First-principles data

When the Ge_C defect in 4H-silicon carbide (space group P6_3mc, no. 186) (4H, hexagonal carbon site, +1 charge state with 1 unpaired electron, defect density 1e20 cm⁻³, electron-phonon scattering neglected, isotropic average) is calculated with PBEsol (partly with r2SCAN force constants) + T-matrix and Boltzmann transport (remark: the same calculation in r2SCAN missed its lab check on dopants that give free carriers; the defect's scattering is probably a little low; leaves out scattering by the defect's spin or reorientation; rough, as its electronic state depends on the k-points; sensitive to a small gap between the defect's levels), the lattice thermal conductivity at 300 K with defect scattering from force-constant changes only is 193 W/(m·K).